Computed values

Crystal & Case & Functional & Remark & Result \\
\hline
free-standing HfO$_2$ slab (parent phase: polar orthorhombic Pca21, orientation: (011), cation layers: 8) & polar direction c, 37 Å² surface cell with 1 H⁺ attached to the negative face and 1 NH$_2$⁻ to the positive face & r2SCAN+rVV10 & not checked against measurements & vertical distance from cation layer 1 to cation layer 2, counted from the surface with positive bound charge 1.375 Å; vertical distance from cation layer 2 to cation layer 3, counted from the surface with positive bound charge 1.973 Å; vertical distance from cation layer 3 to cation layer 4, counted from the surface with positive bound charge 1.720 Å; vertical distance from cation layer 4 to cation layer 5, counted from the surface with positive bound charge 1.821 Å; vertical distance from cation layer 5 to cation layer 6, counted from the surface with positive bound charge 1.737 Å; vertical distance from cation layer 6 to cation layer 7, counted from the surface with positive bound charge 1.861 Å \\
free-standing ZrO$_2$ slab (parent phase: polar orthorhombic Pca21, orientation: (011), cation layers: 8) & polar direction [001], 1×2 periodicity, adsorbed F⁻ (positive face) and F substituting for lattice O (negative face), each at 3 per 76 Å² cell & r2SCAN+rVV10 & not checked against measurements; it may have no barrier to the lower form; only metastable & vertical distance from cation layer 1 to cation layer 2, counted from the surface with positive bound charge 1.465 Å; vertical distance from cation layer 2 to cation layer 3, counted from the surface with positive bound charge 1.897 Å; vertical distance from cation layer 3 to cation layer 4, counted from the surface with positive bound charge 1.719 Å; vertical distance from cation layer 4 to cation layer 5, counted from the surface with positive bound charge 1.780 Å; vertical distance from cation layer 5 to cation layer 6, counted from the surface with positive bound charge 1.788 Å; vertical distance from cation layer 6 to cation layer 7, counted from the surface with positive bound charge 1.823 Å \\
a free-standing (111) film of 5 cation layers cut from polar orthorhombic (Pca21) Hf0.5Zr0.5O2 & polar axis c, Hf and Zr in alternate planes, in-plane lattice relaxed, with areas as cut, with 1 × (OH⁻ added on the positive face and H⁺ added on the negative face) per 45 Å² cell & r2SCAN+rVV10 & not checked against measurements & vertical distance from cation layer 1 to cation layer 2, counted from the surface with positive bound charge 2.996 Å; vertical distance from cation layer 2 to cation layer 3, counted from the surface with positive bound charge 2.978 Å; vertical distance from cation layer 3 to cation layer 4, counted from the surface with positive bound charge 2.991 Å; vertical distance from cation layer 4 to cation layer 5, counted from the surface with positive bound charge 2.977 Å \\